We ran DFT-HSE06 on a Bi-for-Zr substitution (Bi(Zr)) in monoclinic zirconium dioxide (in its lowest form at each charge) (remark: not checked against measurements) and found that its (1+/1−) level relative to the valence band maximum is 2.02 eV, its ∂(ε(+1/-1) − E_VBM)/∂P is 26 meV/GPa and its rate of change with pressure of EC − ET for the (+1/-1) level is -29 meV/GPa.
We ran DFT-PBEsol on trigonal SiO2 (silicon dioxide) in P3_121 (α-quartz structure, in uniaxial strain normal to (10-10), lateral lattice held) (remark: not checked against measurements; the crystal gives way abruptly) and found that its ideal strength with lateral strains fixed at zero (first peak in true stress) is 49.9 GPa and its engineering strain corresponding to the ideal tensile strength is 36.8 %.
We ran optB88-vdW//rev-vdW-DF2 on CH3CH2I* → CH2CH2I* + H* on Ir(111) (remark: the same calculation in rev-vdW-DF2 missed its lab check; further bonds break past the saddle) and found that its activation energy from the adsorbed reactant is 0.24 eV and its apparent activation energy relative to the gas-phase reactant is -0.90 eV.
When the intermediate in the aqueous cleavage of the Si-H bond of Si(GeH3)F2-H (a cluster model of SiGe) by HF (3 further explicit waters, etchant at 1 mol/L, associative path; at this point: adduct) is calculated with B3LYP-D4/C-PCM, the distance between the central Si and the leaving H is 1.479 Å.
We ran rev-vdW-DF2 on the elementary step MoCl4* → MoCl3* + Cl* on CH3-covered Mo(110) with 7.1 preadsorbed CH3 per nm² (1.12 nm² cell) (remark: this method missed its lab check on clean surfaces' barriers) and found that its activation energy from the adsorbed reactant is 0.63 eV, its apparent activation energy relative to the gas-phase reactant is -1.68 eV and its difference in gas-referenced transition-state energy between the covered and clean surfaces (covered − clean) is 3.90 eV.
We ran PBEsol (partly with r2SCAN force constants) + T-matrix and Boltzmann transport on a Pt-for-Al substitution (Pt(Al)) in α-aluminum oxide (charge +1, no free-carrier scattering, 1e20 defects/cm³) (remark: the same calculation in r2SCAN missed its lab check on dopants that give free carriers; the defect's scattering is probably a little low) and found that its κL (⊥ c, 300 K) is 24.0 W/(m·K) and its κL ∥ c at 300 K is 24.2 W/(m·K).
We ran r2SCAN on r2SCAN+rVV10 geometries on an O atom (bonded to 3 Al of the surface) of adsorbed atomic O on clean Al(111) (coverage 0.91 per nm²) and found that its O Bader charge (ground state) is -1.77 e, its Bader charge on O in the core-hole state, including the charge of the hole is -1.08 e and its increase in the adsorbate's Bader electron population with the core hole (an overestimate of the charge transfer) is 0.31.
When the reaction CH3* + H* → CH4(g) (recombinative desorption) at two top atoms that surface each other across a trough (Si-CH3 and Si-H) on Si(110) with H termination away from the reaction site (1.25 nm² cell) is calculated with transition-state theory on RPBE//r2SCAN+rVV10 (remark: r2SCAN+rVV10 missed its lab check on barriers), the base-10 logarithm of the rate constant (s⁻¹) at 400 °C, with the start of the path as the reference state is -7.1, the base-10 logarithm of the rate constant (s⁻¹) at 600 °C, with the start of the path as the reference state is -2.4, the base-10 logarithm of the rate constant (s⁻¹) at 800 °C, with the start of the path as the reference state is 0.5 and the base-10 logarithm of the rate constant (s⁻¹) at 1000 °C, with the start of the path as the reference state is 2.6.
When a Si atom (bonded to 4 O at 1.61 to 1.64 Å; 5.6 Å from the defect's centre; 5.3 Å into the amorphous SiO2 from the interface) at interstitial H (charge -1; 3.0 Å into the amorphous SiO2 from the interface) in a stack of amorphous HfO2 on amorphous SiO2 is calculated with r2SCAN ΔSCF on HSE06 geometries (remark: atoms' shifts narrowly missed their lab check; one small model of the interface; includes a wider rearrangement of the stack; the frozen core made Si's shifts 12% too large in test molecules), the defect-induced shift in the Si 2p binding energy of the same atom is -0.02 eV.
When a Fe interstitial defect (Fe(i)) in alpha-silicon nitride in P31c is calculated with DFT-r2SCAN, the Bader charge on Fe for defect charge state q = +2 is 1.30 e, the Bader charge on Fe for defect charge state q = +1 is 0.80 e, the Bader charge on Fe for defect charge state q = 0 is 0.31 e, the Bader charge on Fe for defect charge state q = -2 is -0.80 e, the Bader charge on Fe for defect charge state q = -3 is -0.61 e and the Bader charge on Fe for defect charge state q = -4 is -0.95 e.
When AlClF2 on Al/Co-terminated CoAl(110) is calculated with RPBE//rev-vdW-DF2 (remark: the same calculation in rev-vdW-DF2 missed its lab check), the adsorption energy (negative values indicate binding) is -1.17 eV and the E_f (vs. Al(s), HCl(g), HF(g), H2(g)) is -4.48 eV.
When a Li-for-Ga substitution (Li(Ga)) in wurtzite gallium(III) nitride (charge -2, no free-carrier scattering, 1e20 defects/cm³, averaged over directions) is calculated with PBEsol (partly with r2SCAN force constants) + T-matrix and Boltzmann transport (remark: the same calculation in r2SCAN missed its lab check on dopants that give free carriers; the defect's scattering is probably a little low), the relative reduction in κph (300 K) is 44 % and the 300 K thermal resistivity rise due to defects is 3.5 m K/kW.
When the gas-phase dissociative ionization e⁻ + HfCl4(NHMe2) → HfCl3(NHMe2) + Cl⁺ + 2 e⁻ is calculated with PBE0-D3(BJ)//ωB97X-D3(BJ) (remark: not checked against measurements), the thermochemical threshold at 0 K is 18.03 eV.
When the gas-phase dissociation TaCl3(NEtMe) → TaCl2(NEtMe) + Cl is calculated with B2GP-PLYP-D3(BJ)//ωB97X-D3(BJ) (remark: not checked against measurements; a ground state's spin is unsure), the ΔE_diss(0 K) is 4.71 eV.
We ran r2SCAN+rVV10 on one B atom on free-standing monolayer h-BN with a divacancy (where it lands) and found that its wavenumber of the guest's highest vibration in the harmonic approximation (sheet immobilised) is 1062 cm-1, its 2nd highest harmonic vibrational frequency of the guest (sheet fixed) is 737 cm-1 and its harmonic frequency of the adsorbate's 3rd highest mode (substrate held fixed) is 421 cm-1.
We ran scalar-relativistic r2SCAN on a two-atom system of uncharged B and Ti in free space (lowest electronic state found, spin-unrestricted) and found that its expectation value of the total spin-squared operator S² at r = 0.35 Å is 0.75, its expectation value of the total spin-squared operator S² at r = 0.4 Å is 0.75, its expectation value of the total spin-squared operator S² at r = 0.45 Å is 0.75, its expectation value of the total spin-squared operator S² at r = 0.5 Å is 0.75, its expectation value of the total spin-squared operator S² at r = 0.6 Å is 0.75 and its expectation value of the total spin-squared operator S² at r = 0.7 Å is 0.75.
When the gas-phase reaction Pd(mmp)2 → Pd(mmp) + mmp (mmp: 1-methoxy-2-methyl-2-propoxo) is calculated with a collision-limit estimate on ωB97M-V//PBE0-D3(BJ) (remark: not checked against measurements; unsure, as CCSD(T) disagrees), the upper bound on log10(k∞/s⁻¹) at 200 °C is -11.5, the upper bound on log10(k∞/s⁻¹) at 300 °C is -5.6 and the upper bound on log10(k∞/s⁻¹) at 400 °C is -1.4.
We ran r2SCAN-D4//PBE0-D3(BJ) on the gas-phase reaction Si(iPr)F3 → SiF3 + iPr and found that its enthalpy of bond dissociation at 298 K is 356.7 kJ mol⁻¹.
We ran DFT-r2SCAN on TiN in Fm-3m (in biaxial tension in (110), equal strains in the plane, free along its normal) (remark: not checked against measurements; run without spin, though a magnetic state lies lower at the highest stress; approximate; only a few wavevectors were tested) and found that its Cauchy stress at the first lattice instability (soft-phonon type) is 37.4 GPa and its biaxial engineering strain at first instability is 8.0 %.
When the reaction MoF4* → MoF3* + F* on Mo/Si-terminated tetragonal MoSi2(110) is calculated with rev-vdW-DF2 (remark: this method puts whole depositions too far uphill), the ΔEr (each adsorbed species calculated separately) is 0.12 eV.
When Y on Zr's site in PbZrO3 in Pbam is calculated with DFT-r2SCAN, the no. of unpaired e⁻ (charge 0) is 1 and the no. of unpaired e⁻ (charge -1) is 0.0.
When the gas-phase reaction SiH3Ph → SiH3 + Ph is calculated with a collision-limit estimate on ωB97M-V//PBE0-D3(BJ) (remark: not checked against measurements), the upper bound on log10(k∞/s⁻¹) at 200 °C is -26.8, the upper bound on log10(k∞/s⁻¹) at 300 °C is -18.8 and the upper bound on log10(k∞/s⁻¹) at 400 °C is -13.2.
When one cobalt atom adsorbed on a 1T-phase PtSe2 monolayer (unreacted with the surface) is calculated with HSE06+D3(BJ)//r2SCAN+rVV10 (remark: the same calculation in r2SCAN+rVV10 missed its lab check; rests on an intact structure that is metastable against reacting with the surface; the program warned about an electronic state), the energy gain on adsorption of an isolated atom, E(slab) + E(free atom) − E(adatom/slab) is 1.67 eV.
We ran HSE06 on r2SCAN geometries on a Ga atom (neighbours O at 1.87, 1.89, 1.89, 1.91 and 2.16 Å; nearest metal Ga at 2.80 Å; 4.59 Å from the defect) at an O vacancy (charge +1; the missing O was bonded to 3 Ga; nearest metals Ga at 1.7 Å, Ga at 2.3 Å, Ga at 3.1 Å, Ga at 3.3 Å and Ga at 3.6 Å) in amorphous Ga2O3 (a-Ga2O3) (remark: not checked against measurements; a learned potential made the glass; this method's Ga and In couplings were 30 to 70% too small in two measured radicals; the isotropic part lacks core polarization; this form is never the stable one in HSE06) and found that its isotropic hyperfine parameter for ⁶⁹Ga is 41.2 MHz, its ⁶⁹Ga hyperfine tensor eigenvalue closest to zero is 39.4 MHz, its principal value of A(⁶⁹Ga) with the second-largest magnitude is 39.8 MHz and its ⁶⁹Ga hyperfine coupling Azz (largest-magnitude principal value) is 44.4 MHz.
When an O atom (bonded to 2 In and 1 Ga; 2.77 Å from the defect) at interstitial H (charge -1; as H on metal; nearest metals In at 1.9 Å, In at 2.0 Å, Ga at 3.2 Å, Ga at 3.3 Å and In at 3.3 Å) in amorphous In-Ga-Zn oxide (In:Ga:Zn = 2:1:1) is calculated with HSE06 on r2SCAN geometries (remark: such values missed their lab check; a learned potential made the glass; usually not the lowest form at this charge; the sign means little, as η is near 1), the ¹⁷O quadrupole coupling C_Q (eQV_zz/h) is -5.70 MHz.
We ran DFT-r2SCAN on a Si dangling bond (backed by three O) with added OH near the interface of SiO2 on Si(110) (4.3 Å into the amorphous SiO2 from interface 2) (remark: one site in one model; this method missed its lab check) and found that its bond length O-H (q = 0) is 0.968 Å, its harmonic O-H stretch frequency at charge 0 is 3627 cm-1, its anharmonic O–H stretch-mode frequency at charge state 0 is 3384 cm-1, its harmonic ν(O-D) at q = 0 is 2640 cm-1 and its anharmonic fundamental O–²H stretch wavenumber, charge state 0 is 2512 cm-1.
We ran r2SCAN with HSE06 band edges on Cu on Al's site in MgAl2O4 spinel in Fd-3m (remark: less sure for a partly filled d or f shell; the carriers may be the host's own; a charge may not be stable; the host's gap may be too narrow; this method missed its lab check) and found that its (2+/1+) level relative to the valence band maximum is 0.49 eV and its (2+/1+) level's depth below the conduction band minimum is 6.69 eV.
When a Zn-for-Si substitution (Zn(Si)) in sinoite (disilicon dinitride oxide) (charge 0, spin 1, about C1 symmetry, nucleus: O with 2 Si at 1.61 to 1.64 Å, 2.66 Å from the atom with the most spin) is calculated with DD-PBE0 on HSE06 geometries, the isotropic hyperfine parameter a for ¹⁷O is -5.61 MHz, the A_dip(¹⁷O) (A∥ = A_iso + 2A_dip) is -1.78 MHz, the electric quadrupole interaction constant eQV_zz/h of O-17 is -5.28 MHz and the atomic spin population (Voronoi partitioning) is 0.018 electrons.
We ran r2SCAN+rVV10 on the W monomer on monolayer MoSe2 (remark: this method missed its lab check on barriers; the adatom is metastable, as it's lower once it enters or rearranges the surface; it may sink or react before it hops) and found that its Ea for hopping along the fast-diffusion direction is 0.408 eV.
We ran optB88-vdW//rev-vdW-DF2 on the reaction SiFN(CH3)2* → N(CH3)2* + SiF* on Si-terminated IrSi(011) (axes b < a < c) (remark: not checked against measurements) and found that its ΔEr (each adsorbed species calculated separately) is 0.74 eV.
We ran rev-vdW-DF2 on NbCp(CO)3 adsorbed on Si-terminated NbSi2(10-12) (remark: the surface itself rearranges) and found that its shortest interfacial Nb–Si bond, adsorbate Nb to surface Si is 2.70 Å, its shortest adsorbate-surface Nb-Nb bond length is 3.30 Å, its shortest interfacial C–Nb bond, adsorbate C to surface Nb is 2.07 Å, its shortest interfacial C–Si bond, adsorbate C to surface Si is 2.34 Å, its shortest interfacial O–Nb bond, adsorbate O to surface Nb is 2.22 Å and its longest Nb-C bond length in the adsorbate is 2.75 Å.
When a Ga atom (bonded to 4 O at 1.79 to 1.86 Å) in amorphous gallium-zinc oxide (1:2 Ga:Zn) (defect-free, quenched sample 2) is calculated with DFT-r2SCAN (remark: such values missed their lab check; a learned potential made the glass), the ⁷¹Ga quadrupole coupling constant (C_Q) is -11.7 MHz and the electric-field-gradient (EFG) asymmetry η is 0.26.